{"compound": "DyAg₃Ga₂", "space_group": "P6/mmm", "method": "DFT-r2SCAN", "magnetic moment [μB per atom]": 0.8}
{"compound": "Ba2V3O9", "space_group": "P21", "method": "BEEF-vdW", "magnetic moment [μB per atom]": 0.1}
{"compound": "ReFeCo", "space_group": "P3m1", "method": "DFT-HSE06", "magnetic moment [μB per atom]": 1.9}
{"compound": "Ta₁₀CoCu", "space_group": "C2/m", "method": "DFT-r2SCAN", "magnetic moment [μB per atom]": 0.1}
{"compound": "TiCo₅", "space_group": "Cmmm", "method": "DFT-PBEsol", "magnetic moment [μB per atom]": 0.9}
{"compound": "Zr₃CoNi₂Zn₃", "space_group": "P6̄2m", "method": "PBEsol+SOC", "magnetic moment [μB per atom]": 0.0}
{"compound": "RuTaO4", "space_group": "I41md", "method": "DFT-r2SCAN", "magnetic moment [μB per atom]": 0.2}
{"compound": "LiMn₃S₄F₂", "space_group": "P3̄m1", "system": "uniaxial [112̄0] strain of +2%", "method": "DFT (LDA)", "magnetic moment [μB per atom]": 1.2}
{"compound": "Ag2MnSnS4", "space_group": "I-42m", "method": "DFT (LDA)", "magnetic moment [μB per atom]": 0.0}
{"compound": "MnSn₂", "space_group": "I4/mcm", "method": "DFT-r2SCAN", "magnetic moment [μB per atom]": 1.2}
{"compound": "MnNi₅", "space_group": "P2/m", "method": "DFT-HSE06", "magnetic moment [μB per atom]": 1.3}
{"compound": "MnSe₂", "space_group": "P6₃/mmc", "system": "at the lattice parameters of VSe₂", "method": "DFT-PBEsol", "magnetic moment [μB per atom]": 0.8, "expt.": "MnSe2 (P-3m1): saturation moment per atom = 1.3 μB (monolayer, film, approximate, MBE-grown on GaSe-seeded GaAs)"}
{"compound": "FeCl₄", "space_group": "Cmmm", "method": "DFT (LDA)", "magnetic moment [μB per atom]": 0.0}
{"compound": "ZrWCoSi₂", "space_group": "I4̄m2", "system": "-3% (110) biaxial strain", "method": "DFT-r2SCAN", "magnetic moment [μB per atom]": 0.4}
{"compound": "Rh₂AgCu₃", "space_group": "P4/mmm", "system": "at the lattice parameters of Rh₂AgZn₃", "method": "DFT-HSE06", "magnetic moment [μB per atom]": 0.3}
{"compound": "GdGa₃O₆", "space_group": "R3", "system": "uniaxial [0001] strain of -1.2%", "method": "DFT-HSE06", "magnetic moment [μB per atom]": 0.7}
{"compound": "Rb₂CrH₅", "space_group": "P4/mmm", "method": "DFT-r2SCAN", "remark": "not the ground state", "magnetic moment [μB per atom]": 0.4}
{"compound": "Ni₅Au", "space_group": "P4/mmm", "method": "DFT-PBEsol", "magnetic moment [μB per atom]": 0.5}
{"compound": "Hg2MnZnS2Se2", "space_group": "P1", "system": "+1.5% biaxial strain in the (001) plane", "method": "DFT (LDA)", "magnetic moment [μB per atom]": 0.0}
{"compound": "MnCo₅Pd₂", "space_group": "I4/mmm", "method": "WC", "magnetic moment [μB per atom]": 1.6}
{"compound": "Y₄VP₂Se", "space_group": "P2/m", "method": "DFT-r2SCAN", "magnetic moment [μB per atom]": 0.5}
{"compound": "FeRh₃Al₂", "space_group": "P4/mmm", "system": "uniaxial [100] strain of -1.5%", "method": "DFT (LDA)", "magnetic moment [μB per atom]": 0.7}
{"compound": "VZnBr₄", "space_group": "C2/m", "system": "at the lattice parameters of VCdBr₄", "method": "r2SCAN+D3(BJ)", "magnetic moment [μB per atom]": 0.5}
{"compound": "Sm₃YO₄Br₄", "space_group": "I4mm", "method": "DFT-HSE06", "remark": "doubtful: it relaxed to a cell whose proportions differ from the given one's by over 8%", "magnetic moment [μB per atom]": 1.2}